Within HSE06+D3(BJ), Zr2W2S7Se (P3m1, No. 156) is found to have a volume of 19.1 Å³/atom.